DFT results

When RbAcSnS3 (P21/m) is calculated with r2SCAN+rVV10, the occupied Sn 5s band centre relative to the VBM is -5.77 eV, the Sn 5p PDOS per atom integrated over occupied states is 1.9, the S 3p PDOS per atom integrated over occupied states is 4.7 and the occupied S 3p band centre relative to the VBM is -2.10 eV.
When AlInMgZr (No. 47) is calculated with r2SCAN meta-GGA, the Bader volume averaged over Mg sites is 6.3 Å3, the Bader volume averaged over Zr sites is 19.6 Å3, the Bader volume averaged over In sites is 29.4 Å3 and the Bader volume averaged over Al sites is 24.0 Å3.
We ran r2SCAN+U on Ca₂O₆ReTi (No. 11) and found that its EFG Vzz (Ti) is -0.79 ×10²¹ V/m², its (Vxx − Vyy)/Vzz at the Ti site is 0.42, its size of the Ti NMR quadrupolar coupling CQ is 4.70 MHz, its highest-frequency Ti NQR line is 0.988 MHz, its EFG Vzz (Re) is -3.78 ×10²¹ V/m² and its (Vxx − Vyy)/Vzz at the Re site is 0.20.
When AuO₂Pb (No. 2) is calculated with HSE06 hybrid DFT, the calculated lowest direct bandgap is 1.91 eV, the calculated band gap in the presence of spin-orbit coupling is 1.26 eV and the calculated smallest direct gap including spin–orbit coupling (SOC) is 1.85 eV.
When Cl₅KLiSc (No. 15) is calculated with r2SCAN+rVV10, the formation energy is -2.4 eV per atom.
We ran r2SCAN+rVV10 on C9H4Cl3IO (P-1) and found that its modulus of elasticity in shear is 5.2 GPa, its tensile modulus is 13.5 GPa, its Poisson's ratio (μ) is 0.30, its crystallographic density Dx is 2.26 g/cm^3, its bulk modulus B is 10.6 GPa and its universal anisotropy factor AU is 2.9.
When C16H10Br12 (P-1) is calculated with r2SCAN+rVV10 shifted to the HSE06 gap, the long-wavelength refractive index is 1.92, the high-frequency relative permittivity is 3.69, the refractive index at 589 nm is 2.00, the optical anisotropy Δn in the long-wavelength limit is 0.209, the Δn at 589 nm is 0.278 and the Abbe number is 14.
When C₂InNb₄Sn (No. 187) is calculated with r2SCAN meta-GGA, the unscreened Drude plasma energy is 4.56 eV, the minimum unscreened ħω_p over polarizations is 2.23 eV, the lowest plasmon energy ħω_pl is 17.62 eV, the solar absorptance of an opaque sample is 44 %, the luminous transmittance of a 10 nm thick film is 26 % and the hyperbolic window width is 0.00 eV.
When F₆FrVZn (No. 74) is calculated with r2SCAN+U, the average volume per atom is 16 Å³/atom.
We ran r2SCAN meta-GGA on B₆Nb₄Ta (No. 65) and found that its average interband ε₂ between 800 and 2500 nm is 37.
We ran r2SCAN+rVV10 on HfTaSe4 (C2/m) and found that its EFG Vzz (Hf) is -11.1 ×10²¹ V/m², its (Vxx − Vyy)/Vzz at the Hf site is 0.33, its size of the Hf NMR quadrupolar coupling CQ is 901 MHz, its highest-frequency Hf NQR line is 191 MHz, its EFG Vzz (Ta) is -14.0 ×10²¹ V/m² and its (Vxx − Vyy)/Vzz at the Ta site is 0.37.
When Mg4CdS5 (I-4m2) is calculated with r2SCAN meta-GGA, the 11 component of the elastic stiffness tensor in Voigt notation is 94.1 GPa, the 12 component of the elastic stiffness tensor in Voigt notation is 33.5 GPa, the 13 component of the elastic stiffness tensor in Voigt notation is 52.6 GPa, the 33 component of the elastic stiffness tensor in Voigt notation is 73.4 GPa, the 44 component of the elastic stiffness tensor in Voigt notation is 30.4 GPa and the 66 component of the elastic stiffness tensor in Voigt notation is 11.4 GPa.
When Cu₂HgS₃SnTe (No. 8) is calculated with r2SCAN meta-GGA, the density of electronic states at εF is 0.005 per eV per atom.
We ran r2SCAN meta-GGA on SrMg6Zn4 (P-6m2) (remark: metallic, and in good metals electrons carry most of the heat) and found that its Pugh's ratio B/G is 1.57, its longitudinal sound velocity is 4.86 km/s, its shear-wave speed cs is 2.85 km/s, its mean sound speed is 3.16 km/s, its Debye temperature is 340 K and its minimum lattice thermal conductivity κ_min is 0.77 W/m-K.
When ClLaO₄Se (No. 12) is calculated with r2SCAN meta-GGA, the splitting of the top two valence bands is 0.23 eV.
We ran r2SCAN meta-GGA on Hf₃Ni₂Si₄ (No. 12) and found that its Hf 5d PDOS per atom integrated over occupied states is 3.3, its centroid of the occupied Hf 5d PDOS (EF = 0) is -3.04 eV, its Ni 3d PDOS per atom integrated over occupied states is 8.9, its centroid of the occupied Ni 3d PDOS (EF = 0) is -2.74 eV, its Si 3p PDOS per atom integrated over occupied states is 3.0 and its centroid of the occupied Si 3p PDOS (EF = 0) is -4.29 eV.